{"compound": "RbScO2", "space_group": "P63/mmc", "method": "G0W0@r²SCAN", "minimum direct G0W0 band gap (r2SCAN starting point) [eV]": 6.45, "Eg,dir − Eg (G0W0 on r2SCAN) [eV]": 0.47}
{"compound": "monoclinic zinc diarsenide", "system": "start: r²SCAN", "experiment": "band gap 0.92 eV", "method": "G0W0@r²SCAN", "minimum direct G0W0 band gap (r2SCAN starting point) [eV]": 1.04, "Eg,dir − Eg (G0W0 on r2SCAN) [eV]": 0.00}
{"compound": "Ge₂TeS₂", "space_group": "Cc, no. 9", "system": "start: r²SCAN", "method": "G0W0@r²SCAN", "minimum direct G0W0 band gap (r2SCAN starting point) [eV]": 2.59, "Eg,dir − Eg (G0W0 on r2SCAN) [eV]": 0.31}
{"compound": "SnP2S6", "space_group": "R3", "system": "start: r²SCAN", "method": "G0W0@r²SCAN", "minimum direct G0W0 band gap (r2SCAN starting point) [eV]": 2.67, "Eg,dir − Eg (G0W0 on r2SCAN) [eV]": 0.24}
{"compound": "Li2SiS3", "space_group": "Cmc21", "system": "start: r²SCAN", "method": "G0W0@r²SCAN", "minimum direct G0W0 band gap (r2SCAN starting point) [eV]": 5.35, "Eg,dir − Eg (G0W0 on r2SCAN) [eV]": 0.21}
{"compound": "Sr₂Ag₂ZrS₅", "space_group": "C2/m, no. 12", "system": "start: r²SCAN", "method": "G0W0@r²SCAN", "minimum direct G0W0 band gap (r2SCAN starting point) [eV]": 1.68, "Eg,dir − Eg (G0W0 on r2SCAN) [eV]": 0.29}
{"compound": "Na₂HgO₂", "space_group": "I4/mmm, no. 139", "system": "start: r²SCAN", "method": "G0W0@r²SCAN", "minimum direct G0W0 band gap (r2SCAN starting point) [eV]": 3.52, "Eg,dir − Eg (G0W0 on r2SCAN) [eV]": 0.09}
{"compound": "orthorhombic perovskite sodium magnesium hydride", "system": "start: r²SCAN", "method": "G0W0@r²SCAN", "minimum direct G0W0 band gap (r2SCAN starting point) [eV]": 6.22, "Eg,dir − Eg (G0W0 on r2SCAN) [eV]": 0.00}